Calculated properties

At the HSEsol level, monoclinic Cu7AgO4 in P2/m, #10 shows a calculated smallest direct gap of 1.832 eV.